Computed values

Q: What does HSE06 (relaxed in HSE06) give for nitrogen substituting for oxygen in amorphous InGaZnO₄ generated with a cooling rate of 3 K/ps (at an O site originally bonded to Ga at 1.88 Å, Zn at 2.02 Å, Zn at 2.10 Å, In at 2.29 Å, Fermi level at the conduction band minimum, against ½N2 and ½O2) (remark: a learned potential made the glass; not checked against measurements, and a related check on crystals missed; one site in one model)?
A: The defect formation energy, q = 0 is 4.54 eV and the defect formation energy, q = -1 is 3.67 eV.

Q: What does r2SCAN give for the tin–vacancy complex (Sn_Al–V_Al) in wurtzite aluminum nitride (in the lowest form on its migration path) (remark: a rival form or path lies close; not checked against measurements)?
A: The lowest principal elastic dipole moment at charge -2 and EF = Ev (positive sign: defect expands the lattice) is -1.0 eV, the second-largest principal value of the elastic dipole tensor Pij at q = -2 with the Fermi level at the valence band edge (positive sign for expansion) is 25.9 eV and the largest elastic dipole eigenvalue at charge -2, Fermi energy at the valence-band maximum (positive if the lattice expands) is 25.9 eV.

Task: estimate the B3LYP-D4/C-PCM with no outer waters result for Co(C₂H₃O₂)(H₂O)₅⁺ (aq) (octahedral, quartet, ligand bound by 1 carboxyl O; ligand, in any protonation state: acetate).
Answer: maximum harmonic vibrational wavenumber 3828 cm⁻¹

Task: estimate the DD-r2SCAN result for a nitrogen interstitial defect (Nᵢ) in 4H-silicon carbide (P6₃mc, #186) (net spin 1 μB at charge 0 and 0 μB at charge -1, in a metastable form at charge 0) (remark: such values missed their lab check).
Answer: vertical absorption energy for exciting an electron from the defect at charge -1 to the conduction band 2.66 eV, vertical PL energy, valence band hole captured by the defect at q = -1 0.84 eV and vertical photoionisation energy for hole release from charge state 0 3.47 eV

Task: estimate the r2SCAN with HSE06 band edges result for Mo on Zn's site in wurtzite ZnO (P63mc) (remark: less sure for a partly filled d or f shell; an unsure finite-size correction; the host's gap may be too narrow).
Answer: transition level ε(+4/+3) measured from the VBM 0.48 eV, transition level ε(+4/+3) measured down from the CBM 2.06 eV, transition level ε(+3/+2) measured from the VBM 1.31 eV and transition level ε(+3/+2) measured down from the CBM 1.23 eV

Q: What does r2SCAN on HSE06 geometries give for interstitial O in MgO (Fm-3m) (charge +1, spin 1/2, about C2h symmetry, nucleus: Mg with 6 O at 1.94 to 2.17 Å, 1.95 Å from the atom with the most spin, mean of 4 alike) (remark: the isotropic part lacks core polarization)?
A: The ²⁵Mg isotropic hyperfine coupling constant is 1.29 MHz and the ²⁵Mg axial hyperfine parameter b (A∥ = a + 2b) is -0.23 MHz.

Task: estimate the rev-vdW-DF2 result for hexavanadium tridecaoxide (V₆O₁₃) (C2/m, #12) (remark: open d shells are described poorly without a U; only collinear orders in a small cell were searched).
Answer: total magnetic moment per formula unit 3.87 μB and maximum magnetic moment on an individual atom 0.90 μB

Q: What does r2SCAN give for an O atom (bonded to 3 In; 3.91 Å from the defect) at interstitial H (charge -1; as H on metal; nearest metals In at 1.8 Å, In at 1.9 Å, In at 3.2 Å, In at 3.3 Å and In at 3.4 Å) in amorphous In2O3 (remark: not checked against measurements; a learned potential made the glass; usually not the lowest form at this charge; includes a lasting rearrangement of the glass; without the cell's charged background, about 0.2 eV higher per unit of positive charge; with the core hole its sign may differ)?
A: The initial-state O 1s core-level shift (CLS) from the mean O binding energy in the defect-free film is -0.26 eV and the initial-state oxygen 1s core-electron binding energy minus that of the same atom without the defect is -0.07 eV.

Task: estimate the rev-vdW-DF2 result for the reaction Ir(MeCp)(cod)(g) + 7 N2H4(g) → Ir(s) + 14 HCN(g) + 33/2 H2(g) (cod: 1,5-cyclooctadiene) (remark: this method missed its lab check, putting depositions too far uphill).
Answer: ZPE-uncorrected reaction energy (electronic energies only) 16.88 eV, ΔG_rxn (200 °C, each gas at 1 bar) -2.98 eV, ΔG_rxn (300 °C, each gas at 1 bar) -6.18 eV and ΔG_rxn (400 °C, each gas at 1 bar) -9.42 eV

Q: What does RPBE//r2SCAN+rVV10 give for the reaction C5H7O2* + H2 → Hacac + H* at a full inhibitor layer of acetylacetone (enol) (bound by Hacac → C5H7O2* + ½ H2; 2.7 per nm²) on Cu(111) (clean surface) (1.48 nm² cell) (remark: r2SCAN+rVV10 missed its lab check on layers' densities and losses)?
A: The transition-state energy relative to the separated reactants is 0.67 eV, the maximum barrier from a local minimum on the reaction path is 0.25 eV, the adsorbed-product state energy with respect to the isolated reactants is 0.01 eV, the reaction energy from the separated reactants to the separated products is -1.29 eV and the energy required to desorb the gaseous product is -1.30 eV.

Task: estimate the B3LYP-D4/C-PCM result for the second saddle point along the reaction path for Y–O bond rupture by H₃PO₄ in water-solvated YCl₂(H₂O)-OY(OH)₂(H₂O) (cluster model for Y₂O₃) (3 further explicit waters, etchant at 1 mol/L, a path on which the metal first binds the new group; at this point: H transfer).
Answer: interatomic distance r(Y-O) for the bond to the departing group 2.383 Å and absolute value of the imaginary frequency 660 cm⁻¹

Task: estimate the scalar-relativistic r2SCAN result for a pair of neutral Y and Ag atoms in vacuum (lowest electronic state found, relative to the separate atoms) (remark: not checked against measurements).
Answer: pair potential V(r) at r = 2.2 Å -0.359 eV and pair potential V(r) at r = 2.4 Å -1.306 eV